Calculated properties

## ordered YTa0.5Nb0.5O4 [P-1, triclinic]
PBE results
remark: doubtful
average electron effective mass: 0.70 m_e

## Ag4OS7Si2Zn2 [P1, triclinic]
r²SCAN results
average electron effective mass: 0.24 m_e

## Na3LiNb4O12 [R3]
PBE results
average electron effective mass: 2.32 m_e

## BiGa6O14P [R3m, rhombohedral]
PBE results
average electron effective mass: 0.55 m_e

## ordered Hf0.5Zr0.5Si0.25Ge0.75O4 [P-4m2, tetragonal]
PBEsol results
average electron effective mass: 0.59 m_e

## AsBeGeP [I212121, orthorhombic]
PBE+D3 results
average electron effective mass: 0.33 m_e

## PbFCl-type FISr, nanosheet, thickness of 2 layers
PBE+D3 results
average electron effective mass: 0.36 m_e

## AgAuNa6O2 [Fm-3m, cubic]
PBE results
average electron effective mass: 0.21 m_e

## Hf4TiS10 [C2/m], sheet, 1 layer
PBE+D3(BJ) results
average electron effective mass: 0.56 m_e

## ordered K0.5Na2.5SbO4 [P2, monoclinic]
PBEsol results
average electron effective mass: 0.38 m_e

## F3HMgZn [Cmcm, orthorhombic]
PBE results
average electron effective mass: 0.93 m_e

## ordered Ta0.5Nb0.5PO5 [P4mm, tetragonal]
WC results
average electron effective mass: 1.39 m_e

## Al3Ga3As4Sb2 [Cm]
AM05 results
average electron effective mass: 0.06 m_e

## Hf4Zr3TiS16 [P-3m1]
rev-vdW-DF2 results
average electron effective mass: 0.58 m_e

## AsIn3P2 [Cc, monoclinic]
AM05 results
average electron effective mass: 0.03 m_e

## ordered In0.4Al0.6P0.6As0.4 [R3m, rhombohedral]
revPBE+D3(BJ) results
average electron effective mass: 0.37 m_e

## ordered SnZr0.5Ti0.5O3 [P4mm, tetragonal]
PBE results
average electron effective mass: 0.35 m_e

## Sc5InO9 [Cm]
r²SCAN results
average electron effective mass: 1.14 m_e

## BiSbAsPO8 [Pm]
LDA results
average electron effective mass: 0.89 m_e

## ordered Na0.75Li0.25H [Pm-3m, cubic]
PBE results
average electron effective mass: 0.64 m_e

## Al5As3InP2Sb [Cm, monoclinic]
r²SCAN results
average electron effective mass: 0.33 m_e

## GaSc2AlN4 [Pm]
optB88-vdW results
average electron effective mass: 0.35 m_e

## BaSc2B2O7 [R32]
optB88-vdW results
average electron effective mass: 0.61 m_e

## SbScSe2Te [R3m, rhombohedral]
LDA results
average electron effective mass: 0.52 m_e